* hydroxylated m-HfO2(-111) with 2.3 terminal and 2.3 bridging OH groups per nm², reaction O-SiH2(NEt2)* + H2O → O-SiH2(OH)* + HNEt2 (co-reactant's ligand exchange; following O-H* + SiH2(NEt2)2 → O-SiH2(NEt2)* + HNEt2; the grafted Si is bonded to one O of the surface), slab model with a 1.31 nm² lateral cell: r2SCAN+rVV10 difference in zero-point energy between the transition state and the adsorbed state 0.04 eV, zero-point energy correction to the transition-state energy relative to the separated reactants 0.15 eV, ZPE correction to the adsorption energy of the unreacted adsorbed state 0.11 eV, zero-point correction to ΔE_rxn, from the separated reactants to the separated products 0.10 eV
* H-terminated Ge(100)-(2×1) (one H per dimer atom), etch step (*Ge)2(*GeH)GeH + H2O(g) → (*Ge)2GeH(OH) + *GeH2 (H2O breaking the Ge-Ge dimer bond), simulation box with 1.28 nm² in-plane area: r2SCAN+rVV10 change in zero-point energy from the adsorbed reactant to the transition state 0.00 eV, zero-point energy correction to the adsorption energy prior to reaction 0.04 eV
* Si(111) surface with each topmost Si atom capped by a single OH, etch step (*Si)3Si(OH) + HF(g) + H2O(g) → (*Si)2SiF(OH) + *SiH + H2O(g) (HF breaking the Si-Si back bond, with H2O as the proton's relay), simulation box with 1.15 nm² in-plane area: r2SCAN+rVV10 change in zero-point energy from the adsorbed reactant to the transition state -0.10 eV, ZPE correction to the transition-state energy relative to the separated reactants 0.08 eV, zero-point energy correction to the co-adsorption energy of the two reactant molecules 0.18 eV, change in zero-point energy from isolated reactants to isolated products 0.05 eV
* bare Ni(111), etch step SF6(g) → 3 F (each on 1 Ni) + SF3 (near the surface, with no covalent bond to it), where the SF3 is held as a cation (SF6 breaking its S-F bond), 0.83 nm² cell: r2SCAN+rVV10 ZPVE correction to the activation barrier from the adsorbed state -0.13 eV, zero-point energy correction to the transition-state energy, relative to the separated reactants -0.13 eV, ZPE correction to the adsorption energy before reaction 0 eV, difference in zero-point vibrational energy between the product and the separated reactants -0.18 eV
* bare TiN(100) facet, reaction N2H4 → NHNH2* + H* (dissociative adsorption), slab model with a 1.16 nm² lateral cell: r2SCAN+rVV10 (remark: its electronic state is in doubt) difference in zero-point energy between the transition state and the adsorbed state -0.16 eV, zero-point energy correction to the transition-state energy relative to the separated reactants -0.07 eV, ZPE correction to the adsorption energy of the unreacted adsorbed state 0.09 eV, zero-point vibrational contribution to the energy of reaction, with the separated reactants as the zero of energy and the product as the final state 0.00 eV
* amorphous SiO2 with a surface OH density of 4.1 nm⁻², reaction O-H* + O-Ta(NtBu)(NMe2)2* → (O)2Ta(NtBu)(NMe2)* + HNMe2 (later ligand exchange; following O-H* + Ta(NtBu)(NMe2)3 → O-Ta(NtBu)(NMe2)2* + HNMe2; the grafted Ta is bonded to one O of the surface), simulation box cross-sectional area: 1.45 nm2: r2SCAN+rVV10 (remark: one patch of a glass that a learned potential made) zero-point correction to the activation barrier -0.01 eV
* otherwise uncovered (10-10) surface of InN, reaction In(CH3)2* → InCH3* + CH3* (decomposition of an adsorbed fragment; the group's CH3 moves to a surface In atom that is three or more bonds from its site, and its In atom bonds to a surface N atom that is two bonds from its site) at two bonded surface atoms (In-H and N-In(CH3)2), slab model with a 1.61 nm² lateral cell: r2SCAN+rVV10 (remark: the surface rearranged as it relaxed) ZPE correction to the activation barrier, measured from the start of the path 0.00 eV
* H-terminated Si0.5Ge0.5(100)-(2×1) with one H per dimer atom, etch step (*GeH)(*Si)2Si(OH) + H2O(g) → (*GeH)(*Si)Si(OH)2 + *SiH (H2O breaking the Si-Si back bond), initial coordination shell of Si: O at 1.66 Å, two Si at 2.35 and 2.36 Å, Ge at 2.47 Å, rupture of the 2.36 Å bond, supercell area 1.22 nm²: r2SCAN+rVV10 (remark: one random arrangement of the alloy) change in zero-point energy from the adsorbed reactant to the transition state -0.05 eV, ZPE correction to the transition-state energy relative to the separated reactants 0.03 eV, zero-point energy correction to the adsorption energy prior to reaction 0.08 eV, zero-point energy difference, product minus isolated reactants 0.02 eV
* a-Si2N2O (1.7 NH2 nm⁻², 3.4 OH nm⁻², 3.4 NH nm⁻²), etch step (*NH)2(*O)Si(OH) + HCl(g) → (*NH)2SiCl(OH) + *OH (HCl breaking the Si-O back bond), cleavage of the 1.66 Å bond of the Si initially coordinated by O at 1.62 and 1.66 Å and N at 1.70 and 1.73 Å, cell area 1.18 nm²: r2SCAN+rVV10 (remark: a proton is already shared or passed in the adsorbed state; one patch of a glass that a learned potential made; one site of one small amorphous model; the saddle covers only a later part of the step; the surface is metastable, as it has a lower form) change in zero-point energy from the adsorbed reactant to the transition state 0.00 eV
* hydroxylated wurtzite ZnO(0001), with 5.6 bridging OH per nm², reaction O-ZnCl* + H2O → O-Zn(OH)* + HCl (co-reactant's ligand exchange; following O-H* + ZnCl2 → O-ZnCl* + HCl; the grafted Zn is bonded to one O and one OH of the surface), 1.08 nm² cell: r2SCAN+rVV10 (remark: other bonds change too; the polar slab has an unscreened field; the reference surface relaxed to a lower form; the saddle covers only part of the step; the surface rearranged as it relaxed) ZPE(TS) − ZPE(adsorbed reactants) -0.01 eV, zero-point energy correction to the transition-state energy relative to the separated reactants 0.08 eV
* GaP (110) surface, no adsorbates, etch step (*F)(*PH)GaF2 → the surface without it + GaF3(g) (GaF3 leaving; once the site has reacted with 3 HF), periodic surface cell, 1.25 nm² in area: r2SCAN+rVV10 (remark: it's only for a move to another site; the saddle may be that of another motion) zero-point correction to the activation barrier -0.02 eV
* O(2×1)/Mo(110) (θ = 0.50 ML, threefold hollow), reaction SiH3(NiPr2) → SiH3* + NiPr2* (dissociative adsorption), slab model with a 1.12 nm² lateral cell: r2SCAN+rVV10 difference in zero-point energy between the transition state and the adsorbed state -0.04 eV, zero-point energy correction to the transition-state energy relative to the separated reactants -0.06 eV, ZPE correction to the adsorption energy of the unreacted adsorbed state -0.02 eV, zero-point vibrational contribution to the energy of reaction, with the separated reactants as the zero of energy and the product as the final state -0.04 eV